Simulation summary

AsSe2 (C2, no. 5) | r2SCAN+rVV10 | K0 19 GPa
VTiO4 (C2221, no. 20) | r2SCAN+U | average Bader charge of Ti 2.41 e | average Bader charge of V 2.24 e | average Bader charge of O -1.16 e
Ru4Sc11 (Fm-3m, no. 225) | r2SCAN | real part of the dielectric function at 633 nm 10 | absorptive part ε2 of the complex permittivity for 633 nm light 20
SnCo2Sc2 (C2/c, no. 15) | r2SCAN | cell volume per atom 17.3 Å3/atom
FeLa2O5 (Pnma, no. 62) | r2SCAN+U | magnetization M 0.50 μB per atom
CoZr4Ge (P4/mcc, no. 124) | r2SCAN | Bader volume averaged over Zr sites 18.4 Å3 | Bader volume averaged over Co sites 19.6 Å3 | Bader volume averaged over Ge sites 22.7 Å3
Rh3TiHf2 (P-3m1, no. 164) | r2SCAN | hyperbolic bandwidth 0.00 eV | mean imaginary dielectric constant ε₂ due to interband transitions at wavelengths of 800 to 2500 nm 20
NaNi2(SeO4)2(OH)·H2O (Cm, no. 8) | r2SCAN+U | energy above the ground-state hull 0.0 meV per atom | volumetric mass density 4.05 g/cm³